Calculated properties

## KLi2As in Pmmn
r2SCAN+rVV10 results
D_calc: 2.32 g/cm^3
energy of cohesion: 2.52 eV atom⁻¹

## MgMo3S4 in P1
r2SCAN results
D_calc: 5.06 g/cm^3
E_compound − E_competing phases: -16 meV atom⁻¹
energy of cohesion: 4.79 eV atom⁻¹

## ScMo2B4 in Immm
r2SCAN results
D_calc: 6.65 g/cm^3
energy of cohesion: 6.43 eV atom⁻¹
total density of states (TDOS) at EF: 0.214 per eV per atom

## chalcopyrite CuGaSe2 in I-42d
r2SCAN results
D_calc: 5.54 g/cm^3
E_compound − E_competing phases: -42 meV atom⁻¹
energy of cohesion: 3.52 eV atom⁻¹
expt.: density = 5.57 g/cm³ (chalcopyrite, 298 K), cohesive energy = 3.456 eV per atom (heat of atomization)